DFT (PBE) gives Sc2YAlO6 in R3 a volume of 11.8 Å³/atom.
MACE-MPA-0 (machine-learned potential) predicts that BaSrNbTiO₆ in No. 47 has a volume of 13.4 Å³/atom.
PET-OMAD-S (machine-learned potential) gives Ti₂CSi in No. 26 a volume of 11.6 Å³/atom.
rev-vdW-DF2 gives WMoSe4 in P-6m2 (-0.8% biaxial strain in the (0001) plane) a volume of 20.3 Å³/atom.
DFT-LDA gives ordered Cd₀.₄Zn₀.₆S₀.₆Se₀.₄ in No. 160 (-3% uniaxial strain along [0001]) a volume of 22.0 Å³/atom.
DFT (PBE) gives Ag₂Cu₃NiSn₂ in No. 6 (-4.5% uniaxial strain along [010]) a volume of 16.0 Å³/atom.
PET-OMAD-S (machine-learned potential) gives perovskite BaZrS3 in Pnma a volume of 23.7 Å³/atom.
PET-MAD-S 1.6 (machine-learned potential) gives Zr₃AlC₂ MAX phase a volume of 16.0 Å³/atom.